First-principles data

1. isolated Cr atom on defective free-standing ML 1T-PtSe₂ (one V_Se, upper Se sublayer): RPBE on r2SCAN+rVV10 geometries (remark: the same calculation in r2SCAN+rVV10 missed its lab check; a lower state that displaces an atom of the sheet isn't counted) E_b at the lowest-energy site, relative to the free atom (positive = bound) 2.76 eV, energy at the most stable site relative to an adatom on the pristine sheet -1.63 eV
2. gaseous Zn(NHtBu)⁻, singlet, anion of: (tert-butylamido)zinc: ωB97X-D3(BJ) zero-point vibrational energy (ZPVE) 3.688 eV
3. the reaction Pt(CH3)2(CO)* → Pt(CH3)2* + CO* on Si-terminated PtSi(011) (axes b < a < c): optB88-vdW//rev-vdW-DF2 (remark: this method puts whole depositions too far uphill; a pose with a barely broken bond is lower) reaction energy at infinite separation of the adsorbed species -0.01 eV
4. V_O–La complex (2 La in place of 2 Hf adjacent to the vacancy) near the HfO₂/In₂O₃ interface (both amorphous), 0.0 Å into the a-HfO₂ from interface 1: hybrid DFT (HSE06) (remark: one site in one model; the defect moves or rebonds away from this site; this method missed its lab check) (+2/0) charge transition level above the a-In₂O₃ VBM 1.18 eV
5. polar o-HfO₂ with 6.25% of the cations replaced by Sn, (111) film, 0% biaxial strain, Hf₃₀Sn₂O₆₄ SQS cell, single domain, axis 1 = long axis, axis 3 ∥ P (fluorite reference): DFT-LDA (remark: not checked against measurements) clamped-film piezoelectric coefficient d33,f along the film normal -1.58 pm/V
6. gaseous WOF4⁺, doublet, cation of: tetrafluorooxotungsten: ωB97X-D3(BJ) W–O distance 1.839 Å, center-to-ligand d_min(W–F) 1.786 Å, largest W–F separation between centre and ligand 1.805 Å, smallest F–W–F bond angle 95 degrees, widest angle at tungsten between two W–F bonds 162 degrees, smallest angle between W–F and W–O bonds at the same W atom 81 degrees
7. α-cristobalite SiO₂ cut along the (101) plane and hydroxylated to 4.9 Q³ Si–OH groups per nm², etch step (*O)3SiCl + HF(g) + H2O(g) → (*O)3SiF + HCl(g) + H2O(g) (HF replacing Cl, with H2O as the proton's relay), in-plane cell area of 1.63 nm²: transition-state theory on HSE06-D3(BJ)//r2SCAN+rVV10 with a CCSD(T) cluster correction (remark: r2SCAN+rVV10 missed its lab check on barriers) base-10 logarithm of the first-order rate constant in s⁻¹ for reaction of the adsorbed reactant at 25 °C -8.9, base-10 logarithm of the first-order rate constant in s⁻¹ for reaction of the adsorbed reactant at 250 °C -0.3, base-10 logarithm of the first-order rate constant in s⁻¹ for reaction of the adsorbed reactant at 600 °C 4.2
8. Ru(0001) slab with an ordered (2×2) overlayer of O adatoms in threefold hcp positions (¼ monolayer), surface O atom (bonded to 3 Ru, and to Al of the adsorbate; 0.1 Å above the adsorbate-free surface's top heavy atom) beside intact adsorbed AlCl3, θ = 0.99 nm⁻²: r2SCAN+rVV10 shortest O–Ru bond 2.09 Å, largest bonded O–Ru distance 2.11 Å, O–Al(ads) bond length 1.79 Å
9. loss of one H atom from adsorbed CH₃ to the surface, forming CH₂* and H*, on Si-terminated Mo₃Si(110): harmonic transition-state theory on rev-vdW-DF2 (remark: this method missed its lab check on barriers) log10 k_f(200 °C) in s⁻¹ 3.8, log10 k_f(300 °C) in s⁻¹ 5.2, log10 k_f(400 °C) in s⁻¹ 6.2, log10 of the reverse rate constant in s⁻¹ at 300 °C, per site at unit coverages 11.3
10. O at an interstitial site in amorphous In-Ga-Zn oxide (In:Ga:Zn = 3:2:1 at. ratio), charge 0, as a peroxide ion, with O bonded to In at 2.11 Å, In at 2.34 Å, In at 2.56 Å, and O bonded to In at 2.17 Å, In at 2.26 Å, In at 2.31 Å: DFT (r2SCAN) (remark: a learned potential made the glass) oxygen–oxygen bond length 1.471 Å, highest harmonic wavenumber of the defect with the host atoms frozen 914 cm⁻¹, Bader charge averaged over those O atoms -0.72 e
11. HfZrO4 (space group P-1), F on O's site, an ordered alloy, on the 2i site with 1 Hf + 2 Zr + 1 O neighbours at a mean 2.20 Å: DD-RSH-CAM (remark: this method missed its lab check on levels) E_ZPL (hole capture, initial charge 0) 5.95 eV, E_rel (h⁺ capture at q = 0) 0.91 eV, mean phonon energy ħω for hole capture at q = 0 72 meV, lower limit of the Huang-Rhys parameter for hole capture at q = 0 12.5, classical energy barrier for hole capture by multiphonon emission at charge 0 7.02 eV, E_em (radiative h⁺ capture, initial charge 0) 5.04 eV
12. gaseous Pd(allyl)H, name: (allyl)hydridopalladium: ωB97M-V//ωB97X-D3(BJ) palladium 4d content of the orbital vacated by vertical electron removal 32 %, hydrogen 1s content of the orbital vacated by vertical electron removal 31 %, carbon 2p content of the orbital vacated by vertical electron removal 28 %, palladium 5s content of the orbital vacated by vertical electron removal 4 %, √⟨r²⟩ of the orbital emptied upon vertical ionization 1.8 Å
13. Te-substitutional Al in freestanding ML 2H-MoTe₂: hybrid DFT (HSE06) (remark: such values missed their lab check) transition level ε(+/0) measured from the VBM -0.06 eV, transition level ε(+/0) measured down from the CBM 1.63 eV, position of the +1/0 defect transition level relative to E_vac -5.28 eV, transition level ε(0/−) measured from the VBM 0.65 eV, transition level ε(0/−) measured down from the CBM 0.92 eV, position of the 0/-1 defect transition level relative to E_vac -4.56 eV
14. P substitution for Mo at the (103)[010] symmetric tilt GB in C11b-type MoSi₂, 0.99 nm² per solute atom: RPBE (remark: not checked against measurements) Rice-Wang ΔW_sep per solute, most favorable free-surface site on either side of the fracture (< 0 embrittling) -3.06 eV
15. perovskite-phase SrTiO₃ with 1 aluminum and 1 niobium co-substituted for titanium in every 4 formula units, lowest-energy config. found, stress = 0, SG P4/m, pseudocubic a ≤ b ≤ c: PBEsol on r2SCAN+rVV10 geometries (remark: this method missed its lab check) ion-clamped dielectric constant in the a direction 5.48, high-frequency relative permittivity ε_∞ in the b direction 5.48, high-frequency relative permittivity parallel to the c axis 5.57
16. non-crystalline In–Ga–Zn oxide with [In]:[Ga]:[Zn] = 5:1:3, Zn atom (neighbours O at 1.93, 1.95, 1.98 and 2.06 Å; nearest metal Zn at 2.88 Å), defect-free, melt-quenched sample 3: DFT (r2SCAN) (remark: not checked against measurements; a learned potential made the glass) ΔE_B(Zn 1s, initial state) with respect to the pristine-film Zn average -0.08 eV